{"formula": "the intermediate in the aqueous cleavage of the Ti-O bond of Ti(OH)3-OTi(OH)3 (a cluster model of TiO2) by F⁻", "case": "2 further explicit waters, etchant at 1 mol/L, a path on which the metal first binds the new group; at this point: with the bond whole and a new group other than water on the metal", "xc": "B3LYP-D4/C-PCM", "interatomic distance r(Ti-O) for the bond to the departing group [Å]": 1.776, "titanium–fluorine distance in the new bond [Å]": 1.852, "angle of the new bond relative to the bond to the leaving group [°]": 100}
{"formula": "second intermediate in Ti–O bond cleavage of TiF3-OTi(OH)3 (TiO2 cluster model) by HF in water", "case": "3 further explicit waters, etchant at 1 mol/L, a path on which the metal first binds the new group; at this point: with the bond whole and a new group other than water on the metal", "xc": "B3LYP-D4/C-PCM", "interatomic distance r(Ti-O) for the bond to the departing group [Å]": 2.041}
{"formula": "fourth transition state in the aqueous cleavage of the Ti-O bond of Ti(OH)3-OSi(OH)3 (a cluster model of a silicate of Ti) by H3PO4", "case": "3 further explicit waters, etchant at 1 mol/L, a path on which the metal first binds the new group; at this point: Ti-O breaks", "xc": "B3LYP-D4/C-PCM", "interatomic distance r(Ti-O) for the bond to the departing group [Å]": 2.720, "unsigned wavenumber of the imaginary mode [cm-1]": 62}
{"formula": "first intermediate in the cleavage of the Ti–O bond of the TiO2 cluster model Ti(OH)F2-OTi(OH)3 by H3PO4 in aqueous solution", "case": "3 further explicit waters, etchant at 1 mol/L, a path on which the metal first binds the new group; at this point: with the bond whole and a new group other than water on the metal", "xc": "B3LYP-D4/C-PCM", "interatomic distance r(Ti-O) for the bond to the departing group [Å]": 1.772}
{"formula": "gas-phase ligand-exchange reaction Ti(CH3CH(CH3)O)4 + Al(CH3)3 → Ti(CH3CH(CH3)O)3(CH3) + Al(CH3CH(CH3)O)(CH3)2", "xc": "ωB97X-D3(BJ)", "bond length r(Ti–O) (reactant 1, reacting bond) [Å]": 1.80, "Mayer bond order of the reacting Ti-O bond in the first reactant": 0.97, "Ti Hirshfeld charge (first reactant) [e]": 0.60, "bond distance d(Al–C) (reactant 2, reacting bond) [Å]": 1.96, "BO_Mayer(Al–C) of the reacting bond in reactant 2": 1.05, "charge on the aluminum centre in the second reactant by Hirshfeld partitioning [e]": 0.59}